Calculated properties

When an Er-on-Li substitution in Li3NbO4 [I-43m] is calculated with hybrid DFT (HSE06), the emission FWHM at 300 K for hole capture in charge state +1 is 0.74 eV.